Calculated properties

MgBe5Pd2Te8 (space group P-4m2) by HSE06 => theoretical least direct gap 1.66 eV
BS (space group C2/m) by HSE06 => theoretical least direct gap 3.92 eV
HfOS (space group P213) by HSE06 => theoretical least direct gap 4.78 eV, theoretical band gap with spin-orbit coupling 3.89 eV
YGeAsO6 (space group P-31c) by r2SCAN => theoretical least direct gap 4.95 eV
Al2SeS2 (space group P3m1) by HSE06+D3 => theoretical least direct gap 2.70 eV, density 3.31 g/cm³, energy above competing phases 37 meV/atom
LaAcO2Te (space group P3m1) by r2SCAN+rVV10 => theoretical least direct gap 1.57 eV
PbAs2Te4 (space group C2/c) by HSE06 => theoretical least direct gap 1.14 eV
Lu3Al(TeO6)(BO3)2 (space group R3) by HSE06 => theoretical least direct gap 6.06 eV, theoretical band gap with spin-orbit coupling 5.70 eV, density 6.82 g/cm³, energy above competing phases 10 meV/atom
MgGaAlO4 (space group Imma) by r2SCAN => theoretical least direct gap 4.20 eV
Ca3Ga4O9 (space group Cmm2) by HSE06 => theoretical least direct gap 4.43 eV
Zr2(BO4)(PO4) (space group I-4m2) by HSE06 => theoretical least direct gap 5.61 eV, theoretical band gap with spin-orbit coupling 5.17 eV
InBO2 (space group P-6m2) by HSE06 => theoretical least direct gap 1.52 eV, theoretical band gap with spin-orbit coupling 0.90 eV
AuInSiTe4 (space group I-4) by HSE06 => theoretical least direct gap 1.54 eV
calcite-type TmBO3 by HSE06 (remark: 4f levels left out) => theoretical least direct gap 7.43 eV
ZnAl4P4S (space group P3m1) by HSE06 => theoretical least direct gap 2.10 eV, density 2.67 g/cm³, energy above competing phases 12 meV/atom
(NO2)NbF6 (space group Cmmm) by HSE06 => theoretical least direct gap 6.11 eV